Simulation summary

## In2PSb (space group P3m1), (11-20) surface, 8.7 Å thick film
DFT (PBE) results
remark: doubtful: it includes the strain energy of another functional's geometry
surface energy: 0.3 J/m²

## phenacite-type Ge3N4, (0001) surface, 6.2 Å thick film
MACE-MPA-0 (machine-learned potential) results
surface energy: 1.7 J/m²

## TaTiO4 (space group Cmmm), (0 1 0) surface, 6.8 Å thick film
DFT (PBE) results
surface energy: 0.4 J/m²

## Sr2FeH6 (space group Fm-3m), (1 1 1) surface, 17.2 Å thick film
DFT (PBEsol) results
remark: doubtful
surface energy: 0.5 J/m²

## Ta3CN2 (space group Cm), (0 1 0) surface, 7.4 Å thick film
DFT (r2SCAN) results
surface energy: 3.1 J/m²

## L12 NbCo3 (space group Pm-3m), (1 1 1) surface, 10.3 Å thick film
DFT (PBE) results
remark: doubtful: it includes the strain energy of another functional's geometry
surface energy: 2.6 J/m²

## GaAlAsSb (space group Cm), (010) surface, 8.4 Å film
DFT (PBE) results
surface energy: 0.5 J/m²

## bcc Mo, (0 0 1) surface, 6.3 Å thick film
DFT (r2SCAN) results
surface energy: 3.4 J/m²
expt.: Mo (Im-3m): mean surface energy = 1.96 J/m² (at melting point)

## CdZnO2 (space group Cm), (0 1 0) surface, 6.8 Å thick film
MACE-MPA-0+D3(BJ) (machine-learned potential) results
surface energy: 1.0 J/m²

## orthorhombic BaCl2 (space group Pnma), (0 1 0) surface, 9.4 Å thick film
rVV10 results
remark: doubtful: it includes the strain energy of another functional's geometry
surface energy: 0.4 J/m²

## TaW2N3 (space group P-62m), (10-10) surface, 17.3 Å thick film
DFT (PBEsol) results
surface energy: 2.3 J/m²

## Cu2Sb-type MnAlGe (space group P4/nmm), (1 0 0) surface, 5.8 Å thick film
DFT (PBEsol) results
surface energy: 1.7 J/m²

## alpha-KHF2 (space group I4/mcm), (100) surface, 5.5 Å film
DFT (r2SCAN) results
surface energy: 0.3 J/m²

## Li2TaNbO6 (space group R-3), (11-20) surface, 10.4 Å thick film
MS2 results
remark: doubtful: it includes the strain energy of another functional's geometry
surface energy: 1.0 J/m²

## MnFeB8 (space group P2/m), (1 1 0) surface, 7.5 Å thick film
DFT (LDA) results
remark: doubtful: it includes the strain energy of another functional's geometry
surface energy: 2.1 J/m²

## In2AlSb3 (space group P3m1), (11-20) surface, 4.5 Å thick film
DFT (PBEsol) results
surface energy: 0.4 J/m²

## Hf3Sb (space group P63/mmc), (0001) surface, 10.3 Å film
DFT (PBEsol) results
remark: doubtful: it includes the strain energy of another functional's geometry
surface energy: 1.3 J/m²

## trigonal Te (space group P3121), (10-11) surface, 14.8 Å film
DFT (PBEsol) results
surface energy: 0.6 J/m²

## Ga3PAsSb (space group Imm2), (0 1 0) surface, 8.1 Å thick film
WC results
remark: doubtful: it includes the strain energy of another functional's geometry
surface energy: 0.7 J/m²

## CdZn2Te3 (space group I-4m2), (1 0 0) surface, 6.6 Å thick film
MACE-MPA-0 (machine-learned potential) results
surface energy: 0.2 J/m²

## MgZn3O4 (space group Imm2), (100) surface, 5.2 Å film
rigid-ion Morse (force field) results
surface energy: 1.1 J/m²

## ullmannite-type PdSbS (space group P213), (0 0 1) surface, 9.4 Å thick film
DFT (PBEsol) results
remark: doubtful: it includes the strain energy of another functional's geometry
surface energy: 0.7 J/m²

## Co2NiSi6 (space group P-3m1), (11-20) surface, 5.7 Å thick film
MACE-MPA-0 (machine-learned potential) results
surface energy: 1.5 J/m²

## Ga3P2As (space group P3m1), (11-20) surface, 7.8 Å thick film
WC results
surface energy: 0.8 J/m²

## MoReS2Te2 (space group Imm2), (1 1 0) surface, 10.2 Å thick film
DFT (r2SCAN) results
remark: doubtful: it includes the strain energy of another functional's geometry
surface energy: 0.5 J/m²

## AgAl5 (space group C2/m), (1 0 0) surface, 21.0 Å thick film
DFT (r2SCAN) results
surface energy: 0.9 J/m²

## Li2CaSiO4 (space group I-42m), (1 0 0) surface, 7.5 Å thick film
MACE-MPA-0 (machine-learned potential) results
surface energy: 1.1 J/m²

## AuNiSb2 (space group P-3m1), (11-20) surface, 4.2 Å thick film
DFT (PBE) results
surface energy: 0.5 J/m²

## Pb3SeTe2 (space group P-3m1), (10-10) surface, 7.9 Å film
DFT (LDA) results
remark: doubtful: it includes the strain energy of another functional's geometry
surface energy: 0.5 J/m²

## Ga3AsBi2 (space group Imm2), (0 1 0) surface, 19.4 Å thick film
DFT (PBEsol) results
surface energy: 0.4 J/m²

## In4GaAs2Bi3 (space group I-4m2), (1 0 0) surface, 4.6 Å thick film
SevenNet-0 (machine-learned potential) results
surface energy: 0.3 J/m²

## w-BN, (10-10) surface, 8.8 Å thick film
DFT (PBE) results
remark: doubtful: it includes the strain energy of another functional's geometry
surface energy: 2.0 J/m²